Computed values

crystal & symmetry & case & functional & result \\
\hline
Ru2CoPt4Cu & P4/mmm & -1.5% biaxial strain in the (001) plane, other dimensions held & GGA-PBEsol & net spin moment 0.4 μB/atom \\
NiMo$_{5}$ & Cmmm, No. 65 & - & HSE & lowest Γ-point phonon frequency excluding acoustic modes (imaginary reported as negative) 47.81 cm⁻¹ \\
AlAuB$_{4}$ & P6/mmm, No. 191 & - & HSE & formation energy 0.3 eV atom⁻¹ \\
Zr$_{4}$C$_{2}$PSe & P$\bar{6}$m2, No. 187 & at the lattice parameters of Ti$_{4}$C$_{2}$PSe & GGA-PBEsol & elastic stiffness coefficient c$_{33}$ 626.6 GPa; elastic stiffness coefficient c$_{44}$ 303.8 GPa; polycrystalline Poisson's ratio ν (Hill average) 0.309; polycrystalline longitudinal sound velocity 8.731 km/s; aggregate shear-wave velocity V$_{S}$ 4.586 km/s; Debye characteristic temperature from elastic data 655.7 K \\